DFT results

4H-SiC in P6_3mc, No. 186, Ni interstitial defect, 4H polytype, charge +2, spin 1, about C3v symmetry, nucleus: C with 4 Si at 1.91 to 1.98 Å and 1 Ni at 2.09 Å, 2.09 Å from the atom with the most spin, mean of 3 alike | r²SCAN on HSE06 geometries (remark: in a test radical the isotropic part was over 25% off the all-electron value) | ¹³C isotropic hyperfine parameter a_iso: 18.4 MHz | dipolar ¹³C hyperfine coupling constant T (A∥ = a_iso + 2T): 4.24 MHz